HSE06 gives a neutral Pb-on-Te antisite defect in ordered PbS0.5Se0.25Te0.25 (R-3m) (supercell size: 32 atoms) a theoretical HOMO-LUMO gap of 0.000 eV.
r²SCAN+rVV10 predicts that a neutral Sn-on-Se antisite defect (site 4 of 4) in Pb5Sn2Se7 (Immm) (supercell size: 28 atoms) (remark: doubtful: the moment doesn't fit the electron count, so bands are partly filled on this k-mesh) has a theoretical HOMO-LUMO gap of 0.000 eV.
HSE06 predicts that a Mg atom occupying a Fe lattice site in Cs4Fe2O5 (C2/c) (1 in every 8 substituted) (remark: not the ground state) has a theoretical HOMO-LUMO gap of 1.680 eV, a M_tot per cell of 34 μ_B and a largest local magnetic moment (spin contribution) of 3.865 μ_B.
DD-RSH-CAM gives a neutral H-site vacancy in RbGaPH (P3m1) (supercell size: 36 atoms) a theoretical HOMO-LUMO gap of 0.828 eV, a M_tot per cell of 1 μ_B and a largest local magnetic moment (spin contribution) of 0.154 μ_B.
BLYP gives a neutral Hg-on-Sn antisite defect in HgSnS (P-1) (supercell size: 36 atoms) a theoretical HOMO-LUMO gap of 0.000 eV.
HSE06 gives an Ag atom occupying a Cd lattice site (site 2 of 6) in ordered Cd0.75Zn0.25S0.75Te0.25 (P1) (1 in every 12 substituted) a theoretical HOMO-LUMO gap of 0.000 eV.
LDA predicts that As substituting for Se (site 2 of 3) in Na2GeSe3 (P21/c) (1 in 24) has a theoretical HOMO-LUMO gap of 0.131 eV.
HSE06 predicts that Cd2Hg4STe5 (P3m1) has a theoretical HOMO-LUMO gap of 0.091 eV.
PBE0-1/3 gives Sn substituting for S in 2H-WS2 (P63/mmc) (1 in 16) a theoretical HOMO-LUMO gap of 1.317 eV.
vdW-DF-cx gives a neutral Sb vacancy (site 4 of 4) in Al8PAs3Sb4 (Pm) (32-atom cell) a theoretical HOMO-LUMO gap of 0.000 eV.
PBEsol+SOC predicts that a P atom occupying a S lattice site in ordered Cs2S0.5Se0.5 (R-3m) (1 in every 4 substituted) has a theoretical HOMO-LUMO gap of 0.190 eV.
WC predicts that a Sn atom occupying a Sb lattice site (site 4 of 6) in In2GaSb3 (P3m1) (1 in every 18 substituted) has a theoretical HOMO-LUMO gap of 0.000 eV.